Calculated properties

| Crystal | Space group | System | Method | Result |
|---|---|---|---|---|
| In6PAs5 | R3 | neutral As-on-In antisite (site 4 of 4), calculated in a cell of 48 atoms | r²SCAN+D4 | calculated occupied-unoccupied gap 0.199 eV |
| SrTaNO2 | I4cm | - | DFT (r2SCAN) | a-axis lattice constant 5.582 Å; c lattice constant 8.456 Å |